## Sn4Rh(110) surface in Ccce, 8.3 Å film
DFT-PBEsol results
work function: 4.31 eV

## Sn6Fe6Hf(10-11) surface in P6/mmm, 12.2 Å film
DFT (r2SCAN) results
remark: not the ground state
work function: 4.35 eV

## LaCrAs2 in R-3m, (11-20) surface, 8.0 Å film
DFT-PBEsol results
work function: 3.64 eV

## Mg5In2Sn2, (001) film, about 12 Å thick (on the ordered crystal's own axes), with Al for the outermost In
HISS results
work function: 3.77 eV

## Ba3Ca in P-6m2, (11-20) surface, 4.2 Å film
DFT-PBEsol results
remark: doubtful: a label or description may not fit the structure that was computed
work function: 2.40 eV

## GaTi2Si3(010) surface in Amm2, 5.3 Å film
DFT-PBEsol results
work function: 4.44 eV

## Au6Ag2Zn3 in C2/m, (100) surface, 13.9 Å film
r²SCAN+SOC results
work function: 4.69 eV

## Pt5Rh(110) surface in P4/mmm, 5.8 Å film
hybrid DFT (HSE06) results
work function: 5.69 eV

## InRh2Zr2(100) surface in P4/mbm, 3.7 Å film
MGGAC results
work function: 3.71 eV

## AuPdLaGe2(100) surface in P4/nmm, 4.4 Å film
DFT (r2SCAN) results
work function: 4.14 eV

## RuZr5(100) surface in C2/m, 20.5 Å film
DFT-PBEsol results
work function: 3.54 eV

## Heusler SnCuRh2(110) surface, 8.7 Å film
r²SCAN+SOC results
work function: 4.71 eV